Simulation summary

orthorhombic intermetallic Mo2RuCu (Cmmm) by r²SCAN -> density of states within about 0.2 eV of the Fermi level 0.653 states/eV per atom, mean Fermi velocity 4.794 10⁵ m/s, Drude plasma energy (mean over directions) 6.123 eV, resistivity times mean free path, ρλ (mean over directions) 8.122 10⁻¹⁶ Ω m²